When CoNi2 (space group Pnma, no. 62) is calculated with r2SCAN meta-GGA, the Co-site V_zz is -1.28 ×10²¹ V/m², the asymmetry parameter of the electric field gradient at Co is 0.09, the Co quadrupolar coupling constant C_Q (absolute value) is 13.0 MHz and the Co NQR frequency ν_NQR (highest line) is 2.78 MHz. When Na3DyEr2S6 (space group C2/m) is calculated with r2SCAN meta-GGA, the d_NN(Er–S) is 2.72 Å, the d_NN(Dy–S) is 2.74 Å and the d_NN(Na–S) is 2.89 Å. When CsMnF4 (space group P4/n, no. 85) is calculated with HSE06 hybrid DFT, the calculated bandgap is 3.66 eV. We ran HSE06 hybrid DFT on MgCO3·3H2O (space group P2_1/c, no. 14) and found that its calculated minimum vertical gap between the valence and conduction bands is 7.12 eV and its calculated electronic band gap E_g with SOC included is 7.10 eV. We ran r2SCAN meta-GGA on La6AgAu5 (space group Immm) and found that its unscreened intraband plasma energy is 4.62 eV, its lowest principal unscreened plasma frequency is 4.51 eV, its lowest-energy plasmon is 10.50 eV, its plasmonic FOM (−Re ε/Im ε) at 633 nm is 0.25, its solar absorptivity of the opaque material is 38 % and its visible transmittance T_vis at a film thickness of 10 nm is 34 %. We ran r2SCAN meta-GGA on ErMn12 (space group I-4m2, no. 119) and found that its mean Bader basin volume V_Bader of Er is 16.6 Å³ and its mean Bader basin volume V_Bader of Mn is 15.7 Å³. We ran r²SCAN+rVV10 on Cs2PtBr2F4 (space group I4/mmm, no. 139) and found that its formation energy is -2.00 eV/atom. We ran r2SCAN meta-GGA on PuPt2GeH (space group Cmcm, no. 63) and found that its maximum ρλ over the transport axes is 53.8 ×10⁻¹⁶ Ω m². In the lab, GeTe (R3m) shows an optical gap of 0.5 eV. We ran HSE06 hybrid DFT on α-GeTe (space group R3m) and found that its calculated bandgap is 0.72 eV. We ran HSE06 hybrid DFT on Li5Mn2CrO8 (space group C2/m, no. 12) and found that its calculated bandgap is 2.40 eV. When RuTa2O7F (space group Cmmm, no. 65) is calculated with r2SCAN meta-GGA, the second-order elastic constant C44 is 73.7 GPa, the second-order elastic constant C55 is 69.8 GPa and the second-order elastic constant C66 is 131 GPa. We ran r2SCAN meta-GGA on ScTi2Ga2 (space group P4/mbm, no. 127) and found that its net magnetization is 0.00 Bohr magnetons per atom. When Mg4AgIn7 (space group C2/m) is calculated with r2SCAN meta-GGA, the real part of the dielectric constant at a wavelength of 633 nm is -38 and the imaginary part of the dielectric constant at a wavelength of 633 nm is 23. We ran r2SCAN meta-GGA on YZr2B6 (space group P6/mmm, no. 191) and found that its imaginary part of the interband dielectric function at 3 eV is 14 and its imaginary part of the interband dielectric function at 5 eV is 9.1. When Nb3Ni4As4 (space group Pm, no. 6) is calculated with r2SCAN meta-GGA, the plasma frequency is 1.92 eV, the rms band velocity at the Fermi level is 1.85 ×10⁵ m/s, the ρ_0 × λ is 26.6 ×10⁻¹⁶ Ω m², the smallest principal plasma frequency is 1.88 eV, the largest intraband plasma frequency is 1.98 eV and the electrical resistivity times electron mean free path (ρ·λ) for transport along the best axis is 23.9 ×10⁻¹⁶ Ω m². We ran r²SCAN+U shifted to the HSE06 gap on MnTiO4 (space group P2/c, no. 13) and found that its refractive index for 589 nm light polarised at an angle of 34° to the a-axis is 2.72, its refractive index n along [010] at λ = 589 nm is 2.76 and its n(589 nm) at 35° from c is 2.89. When BaRuZn3 (space group Pm-3m, no. 221) is calculated with r2SCAN meta-GGA, the real part of the dielectric constant at a wavelength of 633 nm is 1.5 and the imaginary part of the dielectric constant at a wavelength of 633 nm is 8.4. We ran r²SCAN+rVV10 on C4H8Cd3N6O10S2 (space group P2_1/c, no. 14) and found that its calculated minimum vertical gap between the valence and conduction bands is 4.94 eV. When HgS (space group Pmn2_1, no. 31) is calculated with r²SCAN+rVV10, the average QTAIM charge of Hg is 0.59 e and the average QTAIM charge of S is -0.59 e. We ran r2SCAN meta-GGA on FeNi3 (space group R-3m) and found that its CIE 1976 lightness is 85, its a* (CIELAB colour) is -2, its yellowness (b*) is 2 and its C* is 2. When CaMgGa (space group P-62m, no. 189) is calculated with r2SCAN meta-GGA, the σ_abs/V for a small spherical nanoparticle in water at λ = 400–700 nm is 18 μm²/μm³ and the σ_abs/V for a small spherical nanoparticle in water at λ = 700–1350 nm is 4.9 μm²/μm³. We ran r2SCAN meta-GGA on Mg3Ag5Sn (space group P6_3/mcm, no. 193) and found that its electronic density of states N(E_F) with SO coupling is 0.24 per eV per atom. When FrKHfO3 (space group Cmcm, no. 63) is calculated with r2SCAN meta-GGA, the atomic volume is 20.3 Å³/atom. When NiMn2Se4 (space group C2/m, no. 12) is calculated with HSE06 hybrid DFT, the calculated bandgap E_g for a single spin orientation is 2.00 eV.